Fe5Ag4 in I4/mmm by r²SCAN+DMFT at 600 K with a fixed double counting, paramagnetic, with an assumed rate for phonons => resistivity at 600 K by DMFT 131 μΩ cm, paramagnet's Seebeck coefficient at 600 K by DMFT -1 μV/K
Fe6CoGe in R-3m by r²SCAN+DMFT at 600 K with a fixed double counting, paramagnetic, with an assumed rate for phonons => resistivity at 600 K by DMFT 111 μΩ cm, Seebeck coefficient at 600 K by DMFT 1.2 μV/K
tetragonal GaCo4Fe3 in No. 115, double counting: fixed, bands: r2scan, kelvin: 600 by r²SCAN+DMFT at 600 K with a fixed double counting, paramagnetic, with an assumed rate for phonons => resistivity at 600 K by DMFT 91 μΩ cm, paramagnet's Seebeck coefficient at 600 K by DMFT 0.0 μV/K
tetragonal Ga2Co5Fe in No. 139 by r²SCAN+DMFT at 600 K with a fixed double counting, paramagnetic, with an assumed rate for phonons => resistivity at 600 K by DMFT 145.8 μΩ cm, paramagnet's Seebeck coefficient at 600 K by DMFT -2 μV/K
rhombohedral Ga3Co4Ge in No. 146 by r²SCAN+DMFT at 600 K with a fixed double counting, paramagnetic, with an assumed rate for phonons (remark: with mostly assumed scattering) => resistivity at 600 K by DMFT 100 μΩ cm
orthorhombic Mn2Cu3Ca4O4S4 in No. 72 by PBEsol+DMFT at 600 K, paramagnetic, with an assumed rate for phonons => resistivity at 600 K by DMFT 1948 μΩ cm, Seebeck coefficient at 600 K by DMFT -1.8 μV/K
inverse Heusler AlCoFe2, double counting: fixed, bands: r2scan, kelvin: 600 by r²SCAN+DMFT at 600 K with a fixed double counting, paramagnetic, with an assumed rate for phonons => resistivity at 600 K by DMFT 205 μΩ cm, Seebeck coefficient at 600 K by DMFT -16.2 μV/K
orthorhombic Al6Fe5 in No. 71 by r²SCAN+DMFT at 600 K with a fixed double counting, paramagnetic, with an assumed rate for phonons => resistivity at 600 K by DMFT 139 μΩ cm, Seebeck coefficient at 600 K by DMFT -11.7 μV/K